## trigonal Ge<sub>2</sub>As<sub>2</sub>Te<sub>5</sub> (space group P-3m1)
optB86b-vdW results
density: 6.29 g/cc
formation energy ΔE<sub>cp</sub> relative to the most competing phases: 6 meV per atom
experiment: density 6.3 g/cm³ (trigonal, X-ray density)

## CeCrN₂ (space group P2₁/c)
r2SCAN results
density: 7.40 g/cc
formation energy ΔE<sub>cp</sub> relative to the most competing phases: 55 meV per atom
E<sub>coh</sub> per atom: 5.53 eV per atom

## hexagonal Nd<sub>2</sub>Mn<sub>3</sub>Cu<sub>9</sub>As<sub>7</sub> (space group P-6)
r2SCAN results
density: 7.65 g/cc
formation energy ΔE<sub>cp</sub> relative to the most competing phases: 32 meV per atom
total DOS at the Fermi energy: 0.08 per eV per atom

## hexagonal LiCuGe (space group P-6m2)
r2SCAN results
density: 5.58 g/cc
formation energy ΔE<sub>cp</sub> relative to the most competing phases: 49 meV per atom
E<sub>coh</sub> per atom: 3.31 eV per atom
total DOS at the Fermi energy: 0.26 per eV per atom